Simulation summary

formula, space group, system, functional, remark, result
CaPdBN, #129, +1% equibiaxial strain in (110), rMS-RPBEl, doubtful, E_strained − E_unstrained 2.261 meV atom⁻¹
HgAsP, #5, [010] axis strained uniaxially by -1.2%, DFT (PBEsol), doubtful, E_strained − E_unstrained 1.051 meV atom⁻¹
Sr2MgO2I2, #12, -1% equibiaxial strain in (001), r2SCAN meta-GGA, -, E_strained − E_unstrained 1.574 meV atom⁻¹; average in-plane stress (σxx + σyy)/2 (tensile > 0) -0.965 GPa
Cs2KGaF6, #225, [001] axis strained uniaxially by +2%, DFT (PBEsol), -, E_strained − E_unstrained 0.996 meV atom⁻¹; uniaxial stress (tension positive) 1.139 GPa
La2NiGa10, #139, +3% equibiaxial strain in (100), DFT (PBEsol), doubtful, E_strained − E_unstrained 10.77 meV atom⁻¹
molybdite (molybdenum(VI) oxide), -, +0.8% equibiaxial strain in (010), rev-vdW-DF2, -, E_strained − E_unstrained 0.236 meV atom⁻¹; average in-plane stress (σxx + σyy)/2 (tensile > 0) 0.756 GPa
hexagonal cadmium telluride, -, under +3.6% shear between [11-20] and [1-100], vdW-DF3-opt2, -, E_strained − E_unstrained 1.663 meV atom⁻¹; shear component of the stress tensor 0.418 GPa
GeSi5, #156, [11-20] axis strained uniaxially by +1.2%, DFT-LDA, -, E_strained − E_unstrained 1.471 meV atom⁻¹; uniaxial stress (tension positive) 1.949 GPa
La4NiO8, #65, [001] axis strained uniaxially by +0.5%, r2SCAN meta-GGA, -, E_strained − E_unstrained 0.123 meV atom⁻¹; uniaxial stress (tension positive) 0.683 GPa
SnZrO3, #99, [110] axis strained uniaxially by +1%, MACE-MPA-0+D3(BJ) (machine-learned potential), -, E_strained − E_unstrained 0.575 meV atom⁻¹; uniaxial stress (tension positive) 1.247 GPa
In3Al4AsBi6, R3m, +1.6% uniaxial strain along [0001], GAM, -, E_strained − E_unstrained 1.485 meV atom⁻¹; uniaxial stress (tension positive) 0.805 GPa
Ag3PSe4, #31, +3% equibiaxial strain in (001), DFT (PBEsol), -, E_strained − E_unstrained 10.80 meV atom⁻¹; average in-plane stress (σxx + σyy)/2 (tensile > 0) 2.431 GPa
Sr2CuF6, #64, [100] axis strained uniaxially by -0.5%, PET-OMat-S (machine-learned potential), -, E_strained − E_unstrained 0.111 meV atom⁻¹; uniaxial stress (tension positive) -0.458 GPa
Pt2Ag5Au5, #47, [010] axis strained uniaxially by -1%, MACE-MPA-0 (machine-learned potential), -, E_strained − E_unstrained 0.308 meV atom⁻¹; uniaxial stress (tension positive) -0.557 GPa
Fe2Pd2Ni5, #12, +3% equibiaxial strain in (010), SevenNet-l3i5 (machine-learned potential), -, E_strained − E_unstrained 9.739 meV atom⁻¹; average in-plane stress (σxx + σyy)/2 (tensile > 0) 3.889 GPa
Ag2Zn2AlGaSe6, #1, [010] axis strained uniaxially by -3%, MACE-MPA-0 (machine-learned potential), -, E_strained − E_unstrained 3.699 meV atom⁻¹; uniaxial stress (tension positive) -1.534 GPa
HfSn3O8, #65, "-2.25% biaxial strain in (100), no Poisson relaxation", MACE-MPA-0+D3(BJ) (machine-learned potential), -, E_strained − E_unstrained 20.86 meV atom⁻¹; average in-plane stress (σxx + σyy)/2 (tensile > 0) -12.79 GPa
VSiC2, #156, [11-20] axis strained uniaxially by +0.5%, MACE-MPA-0 (machine-learned potential), -, E_strained − E_unstrained 0.199 meV atom⁻¹; uniaxial stress (tension positive) 1.157 GPa
NbMoIr6, #187, [1-100] axis strained uniaxially by +2.4%, DFT (PBEsol), -, E_strained − E_unstrained 13.35 meV atom⁻¹; uniaxial stress (tension positive) 12.18 GPa
Cr3Fe, #63, -0.8% equibiaxial strain in (001), PET-OMat-S (machine-learned potential), -, E_strained − E_unstrained 1.640 meV atom⁻¹; average in-plane stress (σxx + σyy)/2 (tensile > 0) -2.896 GPa
C13H11Br2N2Sb, #8, +1% equibiaxial strain in (001), DFT (PBEsol), -, E_strained − E_unstrained 0.083 meV atom⁻¹; average in-plane stress (σxx + σyy)/2 (tensile > 0) 0.074 GPa
Ir4CoAl5, #123, +2.4% equibiaxial strain in (001), DFT (PBEsol), doubtful: two programs disagree under PBEsol, E_strained − E_unstrained 18.59 meV atom⁻¹
Pt7Cu, #225, [111] axis strained uniaxially by -2%, MEAM (force field), -, E_strained − E_unstrained 3.998 meV atom⁻¹; uniaxial stress (tension positive) -4.381 GPa
36H-silicon carbide, -, "-2.25% biaxial strain in (0001), no Poisson relaxation", MEAM (force field), -, E_strained − E_unstrained 20.41 meV atom⁻¹; average in-plane stress (σxx + σyy)/2 (tensile > 0) -14.56 GPa